DFT results

diamond (carbon), point defect N_i, neutral charge state with 1 unpaired electron by HSE06 (partly with r2SCAN force constants) + T-matrix (remark: not checked against measurements; leaves out scattering by the defect's spin or reorientation; from a small supercell, whose images affect the defect strongly) => ν_res, lowest resonant scattering frequency of phonons, sharp or broad, from phase shifts 11 THz
4H-SiC [P63mc], Cd on Si's site, 4H polytype, hexagonal (h) Si site, charge +1, 3 unpaired electrons by PBEsol (partly with r2SCAN force constants) + T-matrix (remark: not checked against measurements; the defect's scattering is probably a little low; a charged defect's resonance can depend on the cell's size; leaves out scattering by the defect's spin or reorientation; from a small supercell, whose images affect the defect strongly; sensitive to a small gap between the defect's levels) => ν_res, lowest resonant scattering frequency of phonons, sharp or broad, from phase shifts 3.7 THz
alpha-aluminum(III) oxide [R-3c, rhombohedral], point defect S_O, neutral charge state by r2SCAN + T-matrix (remark: not checked against measurements) => ν_res, lowest resonant scattering frequency of phonons, sharp or broad, from phase shifts 6.2 THz
monoclinic hafnium(IV) oxide [P2_1/c, monoclinic], point defect B_Hf, charge state +3, B relaxed off-center, resembling an interstitial–vacancy pair by PBEsol (partly with r2SCAN force constants) + T-matrix (remark: not checked against measurements; the defect's scattering is probably a little low; a charged defect's resonance can depend on the cell's size; the host's anharmonic force constants fit less well than usual) => ν_res, lowest resonant scattering frequency of phonons, sharp or broad, from phase shifts 3.0 THz